DFT results

When ScAu<sub>4</sub>In (C2/m) is calculated with r2SCAN, the bulk modulus is 116 GPa. When C8H24MnN2Se10Sn4 (I-4) is calculated with r²SCAN+rVV10, the bulk modulus is 14 GPa.